First-principles data

uncovered (110) face of tungsten, surface W atom (bonded to 10 W, and to Cl of the adsorbate; level with the adsorbate-free surface's top heavy atom; one of 7 alike) beside the adsorbed product of the step MoOCl4 → MoOCl3* + Cl*, coverage 0.88 per nm² / r2SCAN on r2SCAN+rVV10 geometries (remark: not fully relaxed in its magnetic state; the product may have lower forms) / net Bader charge of the tungsten atom in the ground state 0.13 e / q_Bader(W) with the core hole (hole charge included) -0.42 e / CLS_max − CLS_min for W 4f7/2 over like atoms (initial state) 0.30 eV